First-principles data

Compound, Space group, Case, Functional, Remark, Result
rutile SnO2, "P42/mnm, tetragonal", "W_Sn, charge +1, spin 1/2, about D2h symmetry, nucleus: O with 1 W at 1.99 Å and 2 Sn at 2.10 to 2.11 Å, 1.99 Å from the atom with the most spin, mean of 4 alike", r2SCAN on HSE06 geometries, sensitive to the k-mesh; in a test radical the isotropic part was over 25% off the all-electron value, ¹⁷O isotropic hyperfine coupling constant -2.97 MHz; electron–nuclear dipolar coupling constant T for ¹⁷O (A∥ = A_iso + 2T) -2.60 MHz
"TiO2:Sc,Li (rutile, 1 Sc_Ti + 1 Li_i in 16 f.u.)", -, "lowest-energy configuration found, relaxed to zero stress, space group P1, parent rutile axes with a ≤ b", DFT-LDA, the same calculation in PBEsol on the r2SCAN+rVV10 structure missed its lab check; the rutile cell can't hold a distortion that may lower it, aa component of the electronic dielectric tensor 6.95; high-frequency dielectric constant along b 7.00; optical permittivity ε∞ along c 8.27
"reactant-side complex (gas-phase ligand exchange, WO(C2H5)F3 + Zn(C2H5)2 → WO(C2H5)2F2 + Zn(C2H5)F)", -, total electron spin 0, ωB97M-V//ωB97X-D3(BJ), not checked against measurements, "H(298 K) − ΣH(free reactants, 298 K) -22.2 kJ/mol"
adsorbed Si2Cl6 on bare Ti(0001), -, "coverage 0.84 per nm², reacted: split into Si2 (on Ti) and 6 × Cl (on Ti), 6 Si-Cl bonds opened", rev-vdW-DF2, the same calculation in r2SCAN+rVV10 missed its lab check; the program warned about an electronic state; other products may be lower, E_ads for reactive adsorption from the gas phase (negative if exothermic) -13.83 eV
the reaction SiH4* → SiH3* + H* on Co/Si-terminated CoSi(100) precovered with 1.9 (EtCp) per nm², -, 1.56 nm² cell, harmonic transition-state theory on RPBE//rev-vdW-DF2, the saddle has no imaginary mode on a rigid slab; the saddle is mainly another motion than the bond's breaking, "log10(k_rev/s⁻¹) at 300 °C, per site at unit coverages 10.5; log₁₀ of the reaction probability per gas-surface collision at 300 °C, without blocking by the layer -0.1"
β-Si3N4(10-10) surface with 4.5 NH2 groups and 4.5 NH groups per nm², -, "etch step (*N)2Si(OH)2 + H2O(g) → (*N)Si(OH)3 + *NH (H2O breaking the Si-N back bond; once the site has reacted with 1 H2O), supercell cross-section 1.32 nm²", RPBE//r2SCAN+rVV10, not checked against measurements, adsorption energy ΔE_ads of the unreacted species (more negative = more strongly bound) -0.26 eV; product energy relative to the separated reactants 0.24 eV; reaction energy from separated reactants to product at the most favorable site found -0.02 eV
hexagonal PtMg3, "P63cm, hexagonal", r2SCAN-relaxed structure, LAK + Boltzmann transport with a constant mean free path, the same calculation in r2SCAN missed its lab check; may not be converged, nH(295 K) from the magnitude of the mean Hall coefficient 16.5 ×10²² cm⁻³; 295 K Hall mobility per nm of MFP 0.265 cm²/(V s)
"In-Ga-Zn oxide (amorphous, 1:3:2 metal atomic ratio)", -, "O atom (bonded to 2 Ga and 2 Zn; 3.00 Å from the defect) at an O vacancy holding one H (charge +1; as H on metal; the missing O was bonded to 2 Ga and 1 Zn; nearest metals Ga at 1.8 Å, Zn at 2.0 Å, Ga at 2.8 Å, Zn at 3.3 Å and Ga at 3.5 Å)", HSE06 on r2SCAN geometries, such values missed their lab check; a learned potential made the glass; includes a lasting rearrangement of the glass, ¹⁷O C_Q 2.86 MHz
reaction Al(EtCp)Cl* → AlCl* + (EtCp)* on Al/Ir-terminated IrAl(110), -, -, harmonic transition-state theory on r2SCAN+rVV10//rev-vdW-DF2, "the same calculation in rev-vdW-DF2 missed its lab check on barriers; an adsorbate's ring lies on the surface, and has nearly left its metal", log10 k_fwd (s⁻¹) at 200 °C 9.2; log10 k_fwd (s⁻¹) at 300 °C 9.9; log10 k_fwd (s⁻¹) at 400 °C 10.4
reaction Mo(N(CH3)2)4* → Mo(N(CH3)2)3* + N(CH3)2* on Si-terminated tetragonal MoSi2(112) precovered with 4.8 CH3 per nm², -, cell cross-section 1.65 nm^2, harmonic transition-state theory on r2SCAN+rVV10//rev-vdW-DF2, "the same calculation in rev-vdW-DF2 missed its lab check on clean surfaces' barriers; the surface itself rearranges; the layer rearranges into a higher form than its reference, and a lower one may exist; DFT didn't follow the whole path; may be too fast, as any rise to the separated fragments isn't counted", "log10 k_fwd (s⁻¹) at 200 °C -16.5; log10 k_fwd (s⁻¹) at 300 °C -12.0; log10 k_fwd (s⁻¹) at 400 °C -8.9; log₁₀ of the reaction probability per gas-surface collision at 300 °C, without blocking by the layer -24.0"
diamond (C), -, "O_C–O_C pair, charge -1, Cs but nearly C2h symmetry, atom: the defect's O with the shorter distance to its nearest C, with 2 C as neighbours", r²SCAN, -, largest principal self-force constant with all other atoms frozen 50.9 eV/Å²; middle eigenvalue of the on-site force-constant matrix with all other atoms held fixed 34.6 eV/Å²; self-force constant along the softest principal axis with the rest of the lattice frozen 9.51 eV/Å²
hexagonal WC, "P-6m2, hexagonal", Fe_i, r²SCAN, not checked against measurements, E_sol(Fe) vs. bulk Fe 6.46 eV
"indium zinc oxide (amorphous, 1 In per 3 Zn)", -, "O atom (bonded to 4 Zn at 1.89 to 2.04 Å), undefected host, quenched structure no. 7", LAK on r2SCAN geometries, such values missed their lab check; a learned potential made the glass, ¹⁷O C_Q 3.55 MHz
orthorhombic TiSi2, "Cmcm, orthorhombic", "Fe diffusion via vacancies, substituting for Ti, with an Ti vacancy partner, cell setting a < c < b, rich conditions bounded by the elemental phases or by spontaneous vacancy formation, other compounds neglected", r²SCAN, this method missed its lab check; an upper bound; diffusion in real samples may be far faster, Ti-rich activation energy for diffusion via equilibrium vacancies 6.85 eV; Si-rich activation energy for diffusion via equilibrium vacancies 5.44 eV
the aqueous cleavage of the Al-N bond of AlF2(H2O)-NHAl(OH)2(H2O) (a cluster model of AlN) by H3PO4, -, "3 further explicit waters, etchant at 1 mol/L, a path on which the metal first binds the new group", LC-ωPBE-D3(BJ)/SMD//B3LYP-D4, "this method missed its lab check; rough, as its top isn't a saddle; the metal has fewer neighbors than in many solids, so may react far more easily than its film; the metal may hold too few waters; ωB97M-V's barriers on metals are below measured ones; forms with a further bridge, which can be much lower, were left out", "largest free energy barrier at 25 °C measured from the reactants or any preceding minimum 58.9 kJ/mol; log₁₀(k_TST/s⁻¹) per bond (25 °C, [etchant] = 1 M) 2.5"
"In-Ga-Zn oxide (amorphous, 3:2:1 metal atomic ratio)", -, "O atom (neighbours Ga at 1.88 Å (which has 4 O), Zn at 1.97 Å (4 O), In at 2.05 Å (5 O); 2.72 Å from the defect) at an O vacancy (charge 0; the missing O was bonded to 1 In and 2 Ga; nearest metals Ga at 1.5 Å, In at 1.9 Å, Ga at 2.2 Å, Ga at 3.4 Å and Ga at 3.5 Å)", r2SCAN with half a core hole, such values missed their lab check; a learned potential made the glass, O K-edge absorption onset shift relative to the same atom without the defect -0.03 eV; E_centroid(with defect) − E_centroid(without defect) for the same atom's O K-edge absorption -0.18 eV